We ran hybrid DFT (HSE06) on hexagonal Be$_{2}$Nb (space group No. 191) and found that its density of states within about 0.2 eV of the Fermi energy is 0.284 states/eV per atom, its Fermi velocity averaged over the Fermi surface is 6.152 10⁵ m/s, its polycrystalline shear modulus in the Voigt-Reuss-Hill approximation is 145.7 GPa, its Hill Young's modulus E$_{H}$ is 339.8 GPa, its stiffness matrix element C11 is 332.5 GPa and its stiffness matrix element C12 is 30.78 GPa.